DFT results

Compound	Symmetry	Functional	Maximum spin moment within an atomic sphere [Bohr magnetons]
K3Cu2Cl6	Immm, #71	r2SCAN+U+rVV10	0.24